First-principles data

Crystal, Space group, Theory, Incompressibility [GPa]
L12 ScGa3, Pm-3m, vdW-DF-cx, 81